Computed values

formula, case, method, remark, result
"Ti (hcp) bicrystal with a (303̄2) symmetric tilt boundary, rotation axis [12̄10]", -, DFT-PBEsol, not checked against measurements; may depend on the cell's size, work of separation (W_sep) 3.90 J m-2
an isolated pair of neutral P and As atoms, "lowest electronic state found, relative to the separate atoms", scalar-relativistic CCSD(T), not checked against measurements, pair interaction energy at an interatomic distance of 0.2 Å 9358.7 eV; pair interaction energy at an interatomic distance of 0.25 Å 5831.3 eV; pair interaction energy at an interatomic distance of 0.3 Å 3776.0 eV; pair interaction energy at an interatomic distance of 0.35 Å 2553.8 eV; pair interaction energy at an interatomic distance of 0.4 Å 1803.0 eV; pair interaction energy at an interatomic distance of 0.45 Å 1322.7 eV
4H-silicon carbide, "Cl_C–Va_C complex, on the quasi-cubic site of C and the quasi-cubic site of C, net spin 0 μB at charge +3 and 1 μB at charge +2, in a metastable form at charge +3", DFT-r2SCAN, such values missed their lab check, "relaxation energy in charge state +3, from the equilibrium geometry of charge state +2 0.53 eV; HR factor, q = +3, starting at the q = +2 geometry 14; effective harmonic phonon energy of the q = +3 potential energy curve in the +3/+2 configuration coordinate diagram 34 meV; relaxation energy in charge state +2, from the equilibrium geometry of charge state +3 0.60 eV; HR factor, q = +2, starting at the q = +3 geometry 14; effective harmonic phonon energy of the q = +2 potential energy curve in the +3/+2 configuration coordinate diagram 38 meV"
"SrTiO₃ in the perovskite structure with 1 La and 1 Al substituting for Sr and Ti, respectively, per 4 f.u.", "lowest arrangement found, (001) film at +3% biaxial strain, space group P1, pseudocubic axes a ≤ b", DFT (LDA), not checked against measurements; for one orientation of the dopants; omits the quantum motion that keeps real SrTiO3 non-polar; includes local shifts around the defects, mean Ti polar displacement ⟨ua⟩ 0.063 Å; site-averaged Ti polar displacement δb 0.073 Å; average polar displacement of Ti along c 0.005 Å